r2SCAN predicts that InP (space group F-43m) (in shear on (110) along [001], other stresses relaxed) has a separation of the indium–phosphorus neighbours most extended by the load when sheared to 17.5% strain of 2.653 Å, a separation of the indium–phosphorus neighbours most extended by the load when sheared to 21% strain of 2.677 Å, a separation of the indium–phosphorus neighbours most extended by the load when sheared to 24.5% strain of 2.703 Å, a separation of the indium–phosphorus neighbours most extended by the load when sheared to 26.2% strain of 2.713 Å, a separation of the indium–phosphorus neighbours most extended by the load when sheared to 27.1% strain of 2.715 Å and a separation of the indium–phosphorus neighbours most extended by the load when sheared to 28% strain of 2.705 Å.